Simulation summary

We ran rev-vdW-DF2 on the reaction SiCl2CH3* → CH3* + SiCl2* on Co/Si-terminated CoSi2(110) and found that its C-Si distance in the transition state (breaking bond) is 2.25 Å, its magnitude of the transition state's imaginary frequency (rigid slab) is 210 cm-1, its net Bader charge on the adsorbate in the transition state is -0.28 e and its zero-point correction to the forward barrier is -0.03 eV.